Simulation summary

We ran rev-vdW-DF2 on the reaction CH2NCCH* → CHCN* + CH2* on Al/Cu-terminated η2-CuAl(001) (axes b < c < a) and found that its length of the breaking N-C bond in the transition state is 2.71 angstrom, its absolute value of the transition-state imaginary frequency, frozen slab is 160 cm-1, its net Bader charge on the adsorbate in the activated complex is -2.11 e and its ZPE correction to Ea,fwd is -0.15 eV.